Computed values

rev-vdW-DF2 predicts that an ordered monolayer of the silanetriol C10H7F17O3Si (O-H* + R-Si(OH)3 → O-Si(OH)2R* + H2O, R = 1H,1H,2H,2H-perfluorodecyl) on β-Si$_3$N$_4$(0001) surface with 6.0 OH/nm² and 6.0 NH/nm² (2 molecules per square nanometre, with 1 in the computational cell) (remark: not checked against measurements; the silanes aren't cross-linked) has an average reaction energy per adsorbate (uncoated surface and gas as reference, negative = favourable) of -1.21 eV and an energy change per unit area on reaction of the gas with the uncoated surface (negative if energy is released) of -2.4 eV/nm². detailed balance with unit sticking on r2SCAN+rVV10//rev-vdW-DF2 predicts that NH$_3$ adsorbed on Ni-terminated δ-Ni$_2$Si(100) (axes b < a < c) (remark: the same calculation in rev-vdW-DF2 missed its lab check on binding energies) has a log10(k$_{des}$/s⁻¹) at 200 °C of 1.6, a log10(k$_{des}$/s⁻¹) at 300 °C of 3.9 and a log10(k$_{des}$/s⁻¹) at 400 °C of 5.5. r2SCAN meta-GGA predicts that an O atom (bonded to 1 In and 3 Zn; 3.10 Å from the defect) at an O vacancy (charge 0; the missing O was bonded to 1 In, 1 Ga and 2 Zn; nearest metals Ga at 1.7 Å, In at 1.9 Å, Zn at 2.4 Å, Zn at 2.9 Å and Zn at 2.9 Å) in a-In–Ga–Zn–O with cation ratio In:Ga:Zn = 3:1:2 (remark: not checked against measurements; a learned potential made the glass; includes a lasting rearrangement of the glass; with the core hole its sign may differ) has an initial-state O 1s binding energy relative to the average for oxygen in the defect-free film of 0.26 eV and an initial-state contribution to the O 1s binding energy shift, referenced to the same atom with no defect present of 0.14 eV. r2SCAN+rVV10 gives Nd-substituted wurtzite GaN (16.7% cation-site substitution) (cell and ions relaxed to zero stress, single Ga$_{40}$Nd$_8$N$_{48}$ SQS cell) (remark: not checked against measurements) an a lattice parameter of 3.303 angstrom and a c of 5.302 angstrom. ωB97M-V/SMD//B3LYP-D4 with 12 explicit outer waters gives [RuO(OH)$_4$] in water (square pyramidal, singlet) (remark: a structure keeps a stray imaginary mode) an average combined charge of the outer solvating waters in the intrinsic atomic orbital scheme of 0.04 e. DFT-LDA predicts that perovskite BaTiO3 with 1 Si for Ti in 8 formula units (stress-free, space group R3m, pseudocubic axes a ≤ b ≤ c, single domain at 0 K and fixed strain) (remark: the same calculation in r2SCAN+rVV10 missed its lab check; functionals give different space groups; seems to include a switch that may be irreversible; the cell is polar, so this may be a frozen ferroelectric's response) has a large-signal permittivity along c over ±1 MV/cm of 232, a ΔP$_c$ at 1 MV/cm (E ∥ c, stiffer sense) of 6.70 μC/cm2, an electrostatic energy density stored under a c-axis field of 1 MV/cm in the stiffer sense of 2.96 J/cm³, a polarization change ΔP from 0 to 1 MV/cm along the softer of the ±c directions of 34.21 μC/cm2 and an energy storage density at 1 MV/cm in the softer direction along the c axis of 3.77 J/cm³. unimolecular rate theory on PBE0-D3(BJ) gives gaseous MoF4 (10 Pa mixed with 100 Pa of N$_2$) (remark: the same calculation in ωB97M-V missed its lab check on main-group rates) a log k upper limit (base 10, k in s⁻¹) for total one-step unimolecular decomposition at 100 °C of -43.5, a log k upper limit (base 10, k in s⁻¹) for total one-step unimolecular decomposition at 200 °C of -30.9, a log k upper limit (base 10, k in s⁻¹) for total one-step unimolecular decomposition at 300 °C of -22.8 and a log k upper limit (base 10, k in s⁻¹) for total one-step unimolecular decomposition at 400 °C of -17.3. B2GP-PLYP-D3(BJ)//ωB97X-D3(BJ) gives the gas-phase dissociative ionization e⁻ + AlMeI → AlI⁺ + CH3 + 2 e⁻ (remark: not checked against measurements) a thermodynamic energy threshold E$_{thr}$ at 0 K of 10.11 eV. PBEsol on HSE06 geometries predicts that a H interstitial ($\mathrm{H_{i}}$) in MgO (magnesium oxide) (charge 0, spin 1/2, about Td symmetry, nucleus: H with 4 Mg at 1.86 to 1.87 Å and 4 O at 1.92 to 1.93 Å, part of the defect and with the most spin) (remark: this charge is never the stable one) has a ¹H isotropic hyperfine coupling constant of 1046 MHz, a ¹H dipolar hyperfine coupling T (A∥ = a$_{iso}$ + 2T) of 0.00 MHz and an integrated spin magnetization in the atom's Voronoi volume of 0.456 electrons. transition-state theory on rev-vdW-DF2//r2SCAN+rVV10 gives the reaction HfCp(NMe2)3 → C11H22HfN3* + H* (by C-H scission; HfCp(NMe2)3 = (cyclopentadienyl)tris(dimethylamido)hafnium) at a full inhibitor layer of HCOOH (bound by HCOOH → CHO2* + ½ H2; 6.7 per nm²) on clean (111) surface of copper (1.48 nm² supercell, gas pressure 10 Pa) (remark: not checked against measurements; an unconfirmed saddle; assumes that the H is carried off; the inhibitors move aside, over an unknown barrier; with estimated vibrations) a log₁₀ of the net reaction rate per surface site (s⁻¹) at 150 °C, side reactions ignored of -0.1, a log₁₀ of the net reaction rate per surface site (s⁻¹) at 250 °C, side reactions ignored of -0.6 and a log₁₀ of the net reaction rate per surface site (s⁻¹) at 350 °C, side reactions ignored of -0.9. r2SCAN-D4/SMD//B3LYP-D4 predicts that HF$_2$⁻-induced splitting of B(OH)$_2$-NHSiH$_3$ (SiBN model cluster) at its B–N bond under aqueous conditions (plus 3 explicit H2O, etchant conc. 1 M, proceeding associatively) (remark: this method missed its lab check) has a ΔG(separated reactants → product complex) at 25 °C of -0.8 kJ/mol. LDA on r2SCAN geometries predicts that the (10$\bar{1}$0) inversion domain boundary with the IDB* structure in AlN (aluminum nitride) (space group P6$_3$mc, no. 186) (electron concentration 2×10²⁰ cm⁻³) (remark: not checked against measurements) has a planar fault energy of 263 mJ/m². RPBE//rev-vdW-DF2 gives CC(O)CC(C)O adsorbed on Mo(321) (remark: the same calculation in rev-vdW-DF2 missed its lab check) a formation energy taking CH$_4$(g), H$_2$O(g) and H$_2$(g) as reference states of 6.86 eV. ωB97M-V/SMD//B3LYP-D4 predicts that the aqueous cleavage of the Si-Ge bond of SiH2(OH)-Ge(SiH3)3 (a cluster model of SiGe) by F⁻ (3 further explicit waters, etchant at 1 mol/L, associative path) (remark: this method missed its lab check) has a ΔE$_{elec}$ of the product complex vs. separated reactants of -104.0 kJ/mol. r2SCAN+rVV10 predicts that the etch step CCl4(g) → CCl2 (on 2 Ni) + 2 Cl (each on 1 Si), where the CCl2 is held only through its Cl, with no bond from its C to the surface (CCl4 breaking its C-Cl bond) on NiSi (bare (010) surface, Pnma, b = shortest axis) (1.13 nm² supercell) (remark: the surface is metastable, as it has a lower form) has a ZPE correction to the activation energy from the adsorbed state of -0.02 eV, a zero-point correction to the apparent activation barrier, measured from the separated reactants of -0.01 eV and a change in zero-point energy on adsorption, before reaction of 0.01 eV. B3LYP-D4/C-PCM with no outer waters predicts that aqueous [Ce(HPO4)(H2O)8]⁺ (tricapped trigonal prismatic, doublet, ligand bound by 1 phosphoryl O, protonated at phosphoryl O; ligand, in any protonation state: phosphate) has a largest harmonic vibrational wave number ν̃ of 3839 cm^-1. HISS predicts that an O vacancy near the interface of amorphous Al2O3 on bixbyite In2O3(001) (2.4 Å into the bixbyite In2O3 from interface 1, total charge +1, reaction: H in the O vacancy → the vacancy + H on a nearby anion) (remark: one path at one site in one model; the products have a lower arrangement; not checked against measurements) has an E$_a$,rev of 0.91 eV and a reaction energy of 1.09 eV. r2SCAN+rVV10 gives free-standing 2H-MoS$_2$ monolayer with Ge at the S site (remark: such values missed their lab check) a (0/1+) donor level above the valence band of -0.04 eV, a donor ionization energy (0/1+) of 1.80 eV, a (+1/0) charge transition level relative to the vacuum level of -6.20 eV, an acceptor ionization energy (1-/0) of 1.05 eV, a (1-/0) acceptor level below the conduction band of 0.72 eV and a (0/-1) charge transition level relative to the vacuum level of -5.11 eV. r2SCAN+rVV10//rev-vdW-DF2 predicts that the reaction Ru(dmbd)* → Ru(CH3C(CH2)C(CH2)CH2)* + H* on Ru(10-15) (dmbd: 2,3-dimethylbutadiene) (remark: the same calculation in rev-vdW-DF2 missed its lab check; the barrier may be too low, as DFT didn't follow the whole path) has a forward barrier E$_a$,fwd, referenced to the adsorbed reactant of 0.41 eV. ωB97M-V//r2SCAN+rVV10 with a CCSD(T) cluster correction gives the reaction H(g) + F* → HF(g) (abstraction by a radical) at a surface C atom at a step's edge on otherwise H-terminated 4H-SiC(0001) with bilayer steps (next to an H-covered C atom, in-plane cell area 2.62 nm²) (remark: r2SCAN+rVV10 missed its lab check on barriers; a barrierless path may exist) an activation barrier relative to the adsorbed state of 0.80 eV, a ΔE‡ measured from the infinitely separated reactants of 0.82 eV, a reverse barrier from the adsorbed products of 2.81 eV and an overall barrier height, largest energy difference between any state and a later, higher one, counting desorption of 0.82 eV. r2SCAN meta-GGA gives hydrogen interstitial in a-InGaZnO$_4$ (simulation cell of 168 atoms, sample ID 3) (remark: a learned potential made the glass; the activation energy is too high, to judge by measurements) a long-range migration enthalpy E$_m$ from the ground-state site, q = +1 of 1.48 eV. r2SCAN-D4/SMD//B3LYP-D4 predicts that the wet-etch step in which aqueous H$_2$O$_2$ breaks the Al-O bond of the Al$_2$O$_3$ cluster model Al(OH)F(H$_2$O)-OAl(OH)$_2$(H$_2$O) while keeping its own O-O bond (1 M etchant, 3 more waters treated explicitly, bond from the metal to the incoming group forms first) (remark: this method missed its lab check; includes the metal's uptake of water; the metal may hold too few waters; forms with a further bridge, which can be much lower, were left out) has a ΔG(separated reactants → reactant complex) at 25 °C of -19.6 kJ/mol, a free energy of the Al–O bond-forming transition state TS1 relative to the isolated reactants at 25 °C of -8.0 kJ/mol, a Gibbs free energy of the first intermediate (bond intact, new non-water ligand on the metal) relative to the separated reactants at 25 °C of -23.6 kJ/mol, a TS2 free energy vs. free reactants (3 H transfers, 25 °C) of -13.5 kJ/mol, a G$_{rel}$ of intermediate 2 after coordination of a new non-water ligand to the metal and before bond cleavage (25 °C, reference: separated reactants) of -30.6 kJ/mol and a Gibbs free energy of TS3 (Al-O bond cleavage) relative to the separated reactants at 25 °C of 9.6 kJ/mol. ωB97M-V with measured sublimation enthalpies and rev-vdW-DF2's formation energy of the solid predicts that the reaction Co(iPr-dad)2(g) + 3/2 Si2Cl6(g) → CoSi(s) + 2 SiCl2(g) + 2 CH3CN(g) + 3/2 C2H4(g) + 9/2 C2H2(g) + 5 HCl(g) + 2 NH3(g) (iPr-dad: 1,4-diisopropyl-1,4-diazabutadiene) (remark: this method missed its lab check) has a ΔH_298K for the reaction of 17.92 eV. HSE06 on r2SCAN geometries predicts that a Zn atom (neighbours O at 1.94, 1.94, 2.02 and 2.04 Å; nearest metal Zn at 3.04 Å; 4.36 Å from the defect) at interstitial H (charge 0; as H on metal; nearest metals Zn at 1.7 Å, In at 2.5 Å, Zn at 3.1 Å, In at 3.1 Å and In at 3.3 Å) in a-In–Ga–Zn–O with cation ratio In:Ga:Zn = 5:1:6 (remark: a learned potential made the glass; the structure isn't a minimum in HSE06; this form is never the stable one in HSE06) has a N$_s$↑ − N$_s$↓ in the atom's PAW sphere of 0.000 electrons, a p contribution to the atom's net spin in its projector augmented-wave (PAW) sphere of 0.002 electrons and a d-orbital spin population in the atom's PAW sphere of 0.003 electrons.